DFT results

crystal; space group; system; functional; remark; result
rhombohedral lanthanum aluminium oxide; R-3c; Mg dopant on an Al site paired with a Si dopant on an Al site, charge 0, atom: Mg with 6 O at 1.99 to 2.06 Å, part of the defect; r2SCAN; -; Bader charge of Mg (ground state) 1.66 e
pristine MgO(100); -; "surface Mg atom (bonded to 3 O, and to Cl of the adsorbate; 0.4 Å above the adsorbate-free surface's top heavy atom) beside the adsorbed product of the step TiCl4 → TiCl3* + Cl*, θ = 0.71 nm⁻²"; r²SCAN on r²SCAN+rVV10 geometries; the product may have lower forms; "Bader charge of Mg (ground state) 1.67 e; Bader charge of Mg (with the core hole, counting its charge) 2.21 e"